{"compound": "cubic Ge (110)/tetragonal CuGaSe2 (110) interface", "method": "HSE", "remark": "this method missed its lab check", "conduction-band offset (Ge minus CuGaSe2) [eV]": 0.22}
{"compound": "zinc-blende ZnTe (110)/zinc-blende AlSb (110) interface", "method": "r2SCAN+rVV10 with HSE06 band edges", "remark": "this method missed its lab check", "conduction-band offset (ZnTe minus AlSb) [eV]": 0.10}